α-quartz SiO2 (P3221), Zr on Si's site next to Zr on Si's site, net spin 1 μB at charge +1 and 0 μB at charge 0; DD-r2SCAN (remark: it has rearranged away from the named sites; the pair isn't bound at some charges; one vibration describes it poorly; such values missed their lab check); mean number of phonons emitted (Huang–Rhys factor) on relaxing in charge state +1 from the charge 0 geometry 96; effective vibrational energy ħΩ of the charge +1 state along the +1/0 configuration coordinate 21 meV; mean number of phonons emitted (Huang–Rhys factor) on relaxing in charge state 0 from the charge +1 geometry 100; effective vibrational energy ħΩ of the charge 0 state along the +1/0 configuration coordinate 21 meV; photoluminescence linewidth at 0 K for recombination of a conduction-band electron with the defect in charge state +1 0.58 eV
alpha-Al2O3 (R-3c), Li on Al's site, net spin 0 μB at charge 0 and 1 μB at charge -1; HSE06 hybrid DFT (remark: one vibration describes it poorly; from an extrapolated curve; such values missed their lab check); mean number of phonons emitted (Huang–Rhys factor) on relaxing in charge state 0 from the charge -1 geometry 20